DFT results

With r2SCAN + SOC, we obtain for Na3TlCl4 (space group Pmmm) a r²SCAN energy gap with spin-orbit interaction of 2.98 eV.

Calculations on RbAg2Cl3 (space group Immm) with r2SCAN+rVV10 yield an electron band mass of 0.38 mₑ.

Calculations on ordered LaNi$_{2}$As$_{1.5}$P$_{0.5}$ (space group P-4m2) with DFT-r2SCAN yield an absorption cross section per unit volume of a small sphere in water from 400 to 700 nm of 17 μm²/μm³ and an absorption cross section per unit volume of a small sphere in water from 700 to 1350 nm of 7.3 μm²/μm³.

Calculations on Nb$_{2}$CoSe$_{4}$S$_{2}$ (space group C2/m) with r2SCAN+rVV10 yield a DOS at E$_{F}$ of 0.11 per eV per atom.

With r2SCAN+rVV10, we obtain for Hg$_{2}$SeO$_{2}$F$_{2}$ (space group P2/c) a formation energy of -1.08 eV atom⁻¹.

Calculations on NiPt5 (space group P-62m) with DFT-r2SCAN yield an absorptive part ε$_{2}$ of the interband dielectric function averaged from 800 to 2500 nm of 60.

Calculations on Pd$_{2}$Te$_{3}$ (space group R-3) with DFT-r2SCAN yield a formation energy of -0.33 eV atom⁻¹.

With DFT-r2SCAN, we obtain for iridarsenite (iridium diarsenide) an average Bader volume of Ir of 18.2 Å^3 and an average Bader volume of As of 17.4 Å^3.